compound; system; functional; result
saddle point for the gas-phase WOCl₄ + Al(C₂H₅)₃ → WO(C₂H₅)Cl₃ + Al(C₂H₅)₂Cl ligand-exchange reaction; via the spin-singlet route; ωB97X-D3(BJ); "Al···Cl separation in the nascent bond 2.17 angstrom; Mayer bond order of the incipient Al···Cl bond 0.88"
gaseous AlCl2(StBu); name: (tert-butanethiolato)dichloroaluminium; ωB97X-D3(BJ); "Al–Cl interatomic distance (central atom to ligand) 2.085 angstrom; r(Al-S) 2.140 angstrom; Cl–Al–Cl angle 117 deg; θ_min(Cl–Al–S) 116 deg; θ_max(Cl–Al–S) 127 deg"